Crystal; Space group; System; Method; Remark; Result
W; Im-3m; adsorbed atomic H on the (110) surface, unreconstructed, with the step along [1-11], on the vicinal (5 4 -1) surface with terraces 11.6 Å wide, one H per 8.2 Å of step, with H at the step, bonded to 2 W of the terrace and 1 W of the step's foot; PBEsol; -; "height relative to the unrelaxed step edge -1.18 Å; signed horizontal distance from the ideal, unrelaxed step edge (downhill positive) 3.02 Å; nearest H–W separation 1.92 Å"
bare Ta(110) surface; -; "reaction OH* → O* + H* (ligand's decomposition on a metal; following H2O → OH* + H), slab model with a 1.23 nm² lateral cell"; rev-vdW-DF2//r2SCAN+rVV10; not checked against measurements; reaction energy (ΔE_rxn) -1.49 eV
wurtzite AlN; P63mc; Ga on Al's site next to interstitial H, charge -1, Cs symmetry, local vibrational mode: the 3rd highest of 3; r2SCAN; -; "ω_harm 1384 cm-1; harmonic wavenumber with deuterium substituted for the hydrogen atom of the defect 1012 cm-1"
chlorine-covered germanium (001) 2×1 surface; -; "reaction Si2H6(g) + Cl* → SiH3* + SiH3Cl(g) (exchange with a surface group; the two bonds swap partners) at a surface Sn atom next to Ge, slab model with a 2.56 nm² lateral cell"; transition-state theory on ωB97M-V//r2SCAN+rVV10; not checked against measurements; "log10 of the gas-surface reaction rate in s⁻¹ per free site at a reactant gas pressure of 1 Torr and 300 °C -14.5; log10 of the gas-surface reaction rate in s⁻¹ per free site at a reactant gas pressure of 1 Torr and 400 °C -12.1; log10 of the gas-surface reaction rate in s⁻¹ per free site at a reactant gas pressure of 1 Torr and 500 °C -10.3; log10 of the rate constant in s⁻¹ from the adsorbed state at 300 °C -6.6; log10 of the rate constant in s⁻¹ from the adsorbed state at 400 °C -3.8; log10 of the rate constant in s⁻¹ from the adsorbed state at 500 °C -1.7"
a-InGaO (In:Ga = 1:2); -; O atom (neighbours Ga at 1.84 Å (which has 4 O), Ga at 1.92 Å (5 O), Ga at 1.98 Å (6 O)), defect-free, melt-quenched sample 4, broadened by 1 eV, energy scale aligned to the experimental peak of ZnO; LAK with a full core hole on r2SCAN geometries; "such values missed their lab check; a learned potential made the glass"; "oxygen K-edge photoabsorption onset (defined by σ reaching 0.25 Mb) 532.77 eV; intensity-weighted mean energy of the O K-edge absorption (528–548 eV) 538.87 eV; O K-edge NEXAFS peak position (1st of 3) 534.6 eV; position of the 2nd of 3 oxygen K-edge absorption peaks 539.8 eV; energy of the 3rd of 3 peaks in the O K-edge XAS spectrum 544.1 eV"
clean GaAs(110) surface; -; N atom (bonded to 2 C and Sn, and to Ga of the surface) of intact adsorbed Sn(NMe2)4, adsorbed at a surface density of 0.74 × 10¹⁴ per cm²; r2SCAN ΔSCF on r2SCAN+rVV10 geometries; "its lab check passed, but had no case like this; partly dissociated, with a bond stretched by over 18%"; N 1s core ionization energy (relative to the vacuum level of the surface with no adsorbate, calibrated using one experimental peak) 403.73 eV
ferroelectric orthorhombic (Pca2_1) Hf₀.₅Zr₀.₅O₂(001) sandwiched between RuAl(110) electrodes under short-circuit conditions; -; 8 cation planes thick, ordered, RuAl in the CsCl structure strained to the film, abrupt single-domain, cubic fluorite reference for P, 1/2 O excess per outermost cation at the top interface, P oriented toward the top interface; PBEsol on r2SCAN+rVV10 geometries; not checked against measurements; top-contact Schottky barrier for electrons minus that of the stoichiometric contact -0.01 eV
an NbOI2-type monolayer of TaOBrI (Br above, I below); -; relaxed from a polar start; r2SCAN; "the same calculation in r2SCAN+rVV10 missed its lab check; it has no polar well"; metal off-centering along the M–O chain direction 0.000 Å
alpha-aluminium oxide; -; Zn atom occupying an Al lattice site adjacent to a missing Al atom, charge -2, spin 1, about C1 symmetry, nucleus: Al with 6 O at 1.83 to 1.96 Å, 4.66 Å from the atom with the most spin; DD-PBE0 on HSE06 geometries; -; "²⁷Al quadrupolar coupling constant -2.88 MHz; integrated spin magnetization in the atom's Voronoi volume -0.004 electrons"
bare Mo(110) surface; -; band of the umbrella of CH3 bonded to Si (one mode per cell) at the reacting site before the step Cl* + SiMe3* → SiMe3Cl (earlier: SiMe3Cl dissociates at its bond to Cl), computational cell 1.1 nm² in area; rev-vdW-DF2; not checked against measurements; IR intensity per cell with the field normal to the surface 1.3 km/mol
the reaction SiH3Cl* → SiH3* + Cl* on Si-terminated Mo3Si(110) precovered with 3.7 N(CH3)2 per nm²; -; 1.35 nm² cell; harmonic transition-state theory on rev-vdW-DF2; "this method missed its lab check on clean surfaces' barriers; an adsorbed state may be short-lived; the layer rearranges into a higher form than its reference, and a lower one may exist; the search may have missed a lower arrangement of the layer"; "log10 k_fwd (s⁻¹) at 200 °C 8.4; log10 k_fwd (s⁻¹) at 300 °C 9.2; log10 k_fwd (s⁻¹) at 400 °C 9.7"
reaction NiCp2* → Ni(cyclo[CCHCHCHCH])(Cp)* + H* on Ni/Si-terminated NiSi(111) precovered with 2.6 N(CH3)2 per nm²; -; slab area 1.54 × 10⁻¹⁴ cm² per cell; harmonic transition-state theory on optB88-vdW//rev-vdW-DF2; "the same calculation in rev-vdW-DF2 missed its lab check on clean surfaces' barriers; may be too fast, as any rise to the separated fragments isn't counted"; "log10 k_fwd (s⁻¹) at 200 °C 8.0; log10 k_fwd (s⁻¹) at 300 °C 9.0; log10 k_fwd (s⁻¹) at 400 °C 9.8"
(0001) face of beta-Si₃N₄ carrying 6.0 NH₂ sites and 6.0 NH sites per nm²; -; "band of the bend of NH bonded to Ru and Si (mixed with the bend of CH bonded to two C and Ru; the higher in wavenumber of 2 such; one mode per cell) at the reacting site after the step N-H* + Ru(EtCp)(dmpd) → N-Ru(EtCp)* + Hdmpd (dmpd = 2,4-dimethylpentadienyl), computational cell 1.5 nm² in area"; r2SCAN+rVV10; "not checked against measurements; the product may have lower forms"; IR intensity per cell with the field normal to the surface 41 km/mol
isolated slab with 6 metal-atom layers built from bulk P21/c ZrO₂ in the (1̄11) orientation; -; bare surfaces, 1 La-for-Zr and 1 F-for-O substitutions per 44 Å² cell, dopants in the second cation layer; r2SCAN+rVV10; this method missed its lab check; E_seg(La) relative to mid-slab sites (negative if the segregated site is preferred) -0.093 eV per La
SiO₂ film on Si₃N₄; -; "Si atom (bonded to 1 O at 1.64 Å and 3 N at 1.75 to 1.78 Å; 3.6 Å from the defect's centre; 1.6 Å into the amorphous Si3N4 from the interface) at an N vacancy with added Cl (charge +2; 1.9 Å into the amorphous SiO2 from the interface) in a stack"; PBEsol ΔSCF on HSE06 geometries; "atoms' shifts narrowly missed their lab check; one small model of the interface; atoms move off their sites; the frozen core made Si's shifts 12% too large in test molecules"; "Si 2p core-level shift relative to the same atom in the defect-free structure 1.29 eV; Si 2p binding-energy shift excluding final-state screening, vs. the same atom with no defect 1.46 eV; final-state contribution to the Si 2p core-level shift relative to the same atom without the defect -0.17 eV"
fluorinated bixbyite In₂O₃(111) surface (3.4 bridging F/nm²); -; "surface O atom (bonded to H and 3 In; 0.8 Å below the adsorbate-free surface's top heavy atom) beside reacted HCOOH (split into CHO2 (on In) and H (on O)), adsorbed at a surface density of 0.56 × 10¹⁴ per cm²"; r2SCAN on r2SCAN+rVV10 geometries; other products may be lower; "Bader atomic charge q(O) in the electronic ground state -1.31 e; O Bader charge (core-hole state, incl. hole charge) -0.87 e"
SiH₃Cl* dissociation into SiH₃* and Cl* on the Si-terminated (112) surface of tetragonal MoSi₂ with 5.6 preadsorbed I atoms per nm²; -; slab area 1.24 × 10⁻¹⁴ cm² per cell; r2SCAN+rVV10//rev-vdW-DF2; "not checked against measurements; the surface itself rearranges; the search may have missed a lower arrangement of the layer"; ΔE_r (each adsorbed species calculated separately) 0.03 eV
amorphous mixed oxide of indium, gallium and zinc in the atomic proportions 2:1:1; -; "Zn atom (bonded to 4 O and 1 H; to 4 O without the defect; 2.10 Å from the defect) at an O vacancy with one H 2.6 Å away (charge -1; as H on metal; the missing O was bonded to 1 In, 1 Ga and 2 Zn; the metals nearest to the vacant site are Ga at 1.6 Å, In at 1.7 Å, Zn at 2.2 Å, Zn at 2.3 Å and Zn at 3.6 Å)"; HSE06 on r2SCAN geometries; "such values missed their lab check; a learned potential made the glass; metals trap two of the electrons, and in HSE06 such forms are almost never as stable as charge +1"; C_Q(⁶⁷Zn) -21.9 MHz
amorphous mixed oxide of indium, gallium and zinc in the atomic proportions 2:3:1; -; Ga atom (bonded to 4 O at 1.84 to 1.92 Å) (the higher in coupling of 2 such), defect-free, melt-quenched sample 7; r2SCAN; "such values missed their lab check; a learned potential made the glass; the sign means little, as η is near 1"; "gallium-71 quadrupolar coupling C_Q 18.9 MHz; quadrupolar asymmetry parameter η_Q 0.91"
antipolar orthorhombic (Pbca) Hf0.5Zr0.5O2 with Sr on 6.25% of the cation sites and compensating vacancies on 3.12% of the O sites; -; clamped to the polar phase's (001) plane at -2% biaxial strain, in its own lowest orientation, one quasi-random Hf15Zr15Sr2O62 cell; PBEsol; not checked against measurements; relative energy (polar Pca2_1 film = 0) -47.8 meV per formula unit
F-terminated m-ZrO₂(1̄11) (18.0 F nm⁻²); -; "reaction Zr* + 4 F* + 3 NH3(g) → Zr vacancy + ZrF(NH2)3(g) + 3 HF(g) at a top Zr atom (originally bonded to 6 F; already out on the surface, 6.4 Å from its lattice site), with surface reconstruction, 1.33 nm² surface cell"; rev-vdW-DF2//r2SCAN+rVV10; "r2SCAN+rVV10 missed its lab check on which materials etch; the surface has many rebuilt forms, and lower ones may exist; the surface is metastable, as it has a lower form"; energy change of the overall reaction per etched atom 5.76 eV
a-InZnO (In:Zn = 1:2); -; "O atom (bonded to 2 In and 2 Zn; 3.74 Å from the defect) at an O vacancy holding two H (charge +2; as one H on metal and a hydroxyl; the missing O was bonded to 1 In and 3 Zn; nearest metals Zn at 1.9 Å, Zn at 2.0 Å, In at 2.2 Å, Zn at 2.2 Å and Zn at 2.8 Å)"; LAK on r2SCAN geometries; "such values missed their lab check; a learned potential made the glass"; ¹⁷O C_Q -1.90 MHz
HfO₂ in the polar orthorhombic (Pca2₁) phase with anion-site N (3.12%) and compensating vacancies on 1.56% of the O sites; -; in-plane lattice fixed to that of the (111)-oriented polar phase under 0% biaxial strain, own lowest-energy orientation, Hf₃₂O₆₁N₂ supercell; HSE06 on r2SCAN+rVV10 geometries; not checked against measurements; relative energy (polar Pca2_1 film = 0) 0.0 meV per formula unit
4-layer GaS with AbbA CaaC AccA CbbC stacking; -; stacking sequence read from the bottom up, capital letters denote anions; rev-vdW-DF2; not checked against measurements; "interlayer spacing between layers 1 and 2 from the bottom (nearest atomic planes) 3.110 Å; interlayer spacing between layers 2 and 3 from the bottom (nearest atomic planes) 3.135 Å; interlayer spacing between layers 3 and 4 from the bottom (nearest atomic planes) 3.110 Å"
zinc-blende indium(III) antimonide; F4̄3m; Ir atom occupying an In lattice site; r2SCAN+rVV10; -; "Q_Bader(Ir), q = +1 -0.67 e; Q_Bader(Ir), q = 0 -0.72 e"
H-passivated Ge(001)-(2×1) with −1.5% biaxial in-plane strain; -; reaction H* + H* → H2(g) (recombinative desorption) at neighbouring atoms of two dimers in one row (Ge-H and Ge-H), slab model with a 2.48 nm² lateral cell; rev-vdW-DF2//r2SCAN+rVV10; not checked against measurements; "reaction energy ΔE_r to the isolated products 1.17 eV; reaction energy, final state = products on the surface before desorption 1.31 eV; desorption energy of the volatile product -0.14 eV"
hydroxylated (1̄11) face of monoclinic-phase HfO₂ bearing 2.3 terminal and 2.3 bridging OH groups per square nanometer; -; "I atom (bonded to Ti, and to Hf of the surface; one of 3 alike) of intact adsorbed TiI4, adsorbed at a surface density of 0.76 × 10¹⁴ per cm²"; HSE06 ΔSCF on r2SCAN+rVV10 geometries; "its lab check passed, but had no case like this; a bond of the surface opens"; I 3d5/2 core ionization energy (relative to the vacuum level of the surface with no adsorbate, calibrated using one experimental peak) 624.62 eV
3C-gallium(III) phosphide; -; Ga-vacancy-assisted migration of Ga-site Zn, path: the lowest for long-range travel, charge -4; HSE06; "the pair may not be bound; a rival form or path lies close; not checked against measurements"; "migration volume ΔV_m = ∂E_m/∂P 0.3 Å³; rate of change of the diffusion barrier with equibiaxial tensile strain in the (001) plane, lowest value over orientations -50 meV/%; biaxial strain sensitivity of the activation energy for migration, (001) plane, tension positive, signed maximum over orientations 93 meV/%; min. dE_m/dε over orientations (uniaxial stress ∥ [110], tensile ε > 0) -27 meV/%; upper limit over orientations of the slope of hopping barrier versus tensile strain, uniaxial loading along [110] 60 meV/%"
Cl-adsorbed InP(110) (θ = 10.9 Cl/nm², initially adsorbate-free surface); -; removal of one surface atom as InCl3(g), periodic surface cell, 1.47 nm² in area; r2SCAN+rVV10; "not checked against measurements; a rebuilt layer, which a real surface needn't reach; an upper bound"; minimum removal energy over the sites sampled, any ligands coming from the surface 2.47 eV
amorphous InGaZnO4 of low density (5.24 g/cm³); -; "O atom (neighbours Zn at 2.02 Å (which has 4 O), In at 2.07 Å (6 O), Zn at 2.14 Å (5 O), In at 2.18 Å (4 O); 5.28 Å from the defect) at an O vacancy holding one H (charge 0; as H on metal; the missing O was bonded to 2 Ga and 1 Zn; nearest metals Ga at 1.7 Å, Zn at 2.0 Å, Ga at 2.3 Å, Zn at 3.0 Å and Zn at 3.4 Å)"; HSE06 on r2SCAN geometries; "not checked against measurements; a learned potential made the glass; it may ionize in a larger cell; this form is never the stable one in HSE06"; "¹⁷O isotropic hyperfine coupling constant -70.7 MHz; smallest-magnitude ¹⁷O A-tensor principal component -56.0 MHz; principal ¹⁷O HFCC (middle in magnitude) -56.1 MHz; largest-magnitude ¹⁷O A-tensor principal component -99.9 MHz"
a-GaZnO (Ga:Zn = 1:1); -; "Zn atom (bonded to 3 O and 1 H; to 4 O without the defect; 1.67 Å from the defect) at interstitial H (charge -1; as H on metal; nearest metals Zn at 1.6 Å, Zn at 1.7 Å, Ga at 2.8 Å, Ga at 3.3 Å and Zn at 3.4 Å)"; r2SCAN; "such values missed their lab check; a learned potential made the glass; usually not the lowest form at this charge; includes a lasting rearrangement of the glass; the sign means little, as η is near 1"; "C_Q(⁶⁷Zn) -20.6 MHz; quadrupolar asymmetry parameter η_Q 0.98"
amorphous mixed oxide of indium, gallium and zinc in the atomic proportions 2:2:1; -; O atom (neighbours Zn at 1.96 Å (which has 4 O), Zn at 1.97 Å (4 O), In at 2.18 Å (6 O), In at 2.23 Å (5 O)), defect-free, melt-quenched sample 5, broadened by 1 eV, energy scale aligned to the experimental peak of ZnO; r2SCAN with a full core hole; "such values missed their lab check; a learned potential made the glass"; "oxygen K-edge photoabsorption onset (defined by σ reaching 0.25 Mb) 532.04 eV; intensity-weighted mean energy of the O K-edge absorption (528–548 eV) 538.33 eV; O K-edge NEXAFS peak position (1st of 2) 533.8 eV; position of the 2nd of 2 oxygen K-edge absorption peaks 536.3 eV"